r2SCAN meta-GGA gives hafnium incorporated on the platinum sublattice (Hf_Pt) in L12 FePt3 (Pm-3m) (1 out of 24) (remark: not the ground state) a density of electronic states g(E) within roughly 0.4 eV on either side of the Fermi level of 0.716 states/eV per atom, a spin polarization near the Fermi level of -35.50 % and a largest on-site spin moment of 3.579 μ_B.